First-principles data

Hf adatom on a free-standing 1H-WS2 monolayer with a nearest-neighbour S divacancy in the top layer / r2SCAN+rVV10 (remark: this method missed its lab check) / E_ads at the most favorable site, referenced to the isolated atom, positive for binding 6.57 eV / ΔETS for atom permeation, referenced to the gas-phase atom -1.98 eV / energy at the most stable site relative to bulk Hf 0.11 eV / ETS for penetration vs. bulk Hf 4.71 eV / energy at the most stable site relative to an adatom on the pristine sheet -4.40 eV / energy of the penetration transition state referenced to the adatom on the pristine sheet 0.19 eV
adsorbed acetylacetonate decomposing to CH3C(O)CHC(CH2)O* + H* on an Al/Ir-terminated IrAl(110) slab, acac: acetylacetonate / harmonic transition-state theory on RPBE//rev-vdW-DF2 / log10(k1/s⁻¹), forward step, T = 200 °C 7.5 / log10(k1/s⁻¹), forward step, T = 300 °C 8.5 / log10(k1/s⁻¹), forward step, T = 400 °C 9.2 / log10 kb (s⁻¹ per site, unit coverages) at 300 °C 3.8
hexagonal tantalum disilicide (space group P6422, no. 181), (10-11) facet, outer planes as cut: TaSi/Ta/TaSi/Si at depths of 0.0/0.6/1.2/1.7 Å / r2SCAN+rVV10//rev-vdW-DF2 (remark: not checked against measurements) / E_surf (at mid-range chemical potentials) 3.1 J/m2
polar orthorhombic (Pca21) HfO2 with Eu on 12.5% of the cation sites and compensating vacancies on 3.12% of the O sites, stress-free, one quasi-random Hf28Eu4O62 cell, single domain, axis 1 the long one and 3 along the polarization as counted from fluorite / r2SCAN+rVV10 (remark: not checked against measurements) / piezoelectric stress constant e33 -0.86 C/m2 / piezoelectric stress constant e31 -0.29 C/m2 / piezoelectric stress constant e32 -1.11 C/m2 / piezoelectric stress constant e15 0.22 C/m2 / piezoelectric stress constant e24 0.65 C/m2
Ga2O3 (amorphous), Ga atom (bonded to 4 O; 2.65 Å from the defect) at interstitial H (charge -1; as a hydroxyl; nearest metals Ga at 2.5 Å, Ga at 2.5 Å, Ga at 2.6 Å, Ga at 2.7 Å and Ga at 2.7 Å) / LAK on r2SCAN geometries (remark: such values missed their lab check; a learned potential made the glass; metals trap two of the electrons, and in HSE06 such forms are almost never as stable as charge +1; includes a lasting rearrangement of the glass; the sign means little, as η is near 1) / quadrupole interaction constant C_Q of the ⁷¹Ga nucleus -12.0 MHz
gaseous SnMe, name: methyltin / r2SCAN-D4//ωB97X-D3(BJ) (remark: not checked against measurements) / vertical IE 6.89 eV / IE_ad 6.87 eV / vertical EA 0.99 eV / adiabatic electron affinity 1.04 eV / negative-ion vertical detachment energy 1.06 eV
wurtzite gallium(III) nitride, (Fe_Ga–H_i) defect complex, charge +1, spin 5/2, about C3v symmetry, nucleus: Ga with 4 N at 1.90 to 2.01 Å and 1 Fe at 2.65 Å, 2.65 Å from the atom with the most spin, mean of 3 alike / HSE06 (remark: the isotropic part lacks core polarization) / isotropic hf interaction constant a of ⁶⁹Ga 1.17 MHz / ⁶⁹Ga anisotropic hyperfine parameter b (A∥ = a + 2b) 0.78 MHz
cyclo[C(CHCH2)CHCHCHCH]_ad + O_ad → cyclo[C(CHCH)CHCHCHCH]_ad + OH_ad on the (211) surface of Ir / RPBE//rev-vdW-DF2 (remark: not checked against measurements) / energy of reaction with all species adsorbed separately 0.58 eV